aluminum and gadolinium co-doped monoclinic Hf0.5Zr0.5O2 (P21/c) on 3.12% and 3.12% of cation sites respectively, with 1.56% of O sites vacant for charge compensation, relaxed lattice parameters and positions (zero stress), one Hf15Zr15AlGdO63 SQS, no configurational averaging / r2SCAN / average clamped static dielectric constant: 18.9 / smallest principal value of ε_r^S (static): 16.1 / intermediate principal static κ at fixed strain: 19.9 / maximum principal value of the clamped static dielectric tensor (constant strain): 20.7
the aqueous oxidation of the Si-Ge bond of Si(OH)3-Ge(GeH3)3 (a cluster model of SiGe) by peracetic acid, 3 further explicit waters, etchant at 1 mol/L, multistep oxidation / PBE0-D3(BJ)/SMD//B3LYP-D4 (remark: this method missed its lab check; in ωB97M-V/SMD it lies below a neighboring minimum, so is no barrier from that side) / ΔG of TS2 vs. separated reactants (H transfer, 25 °C): 52.5 kJ mol⁻¹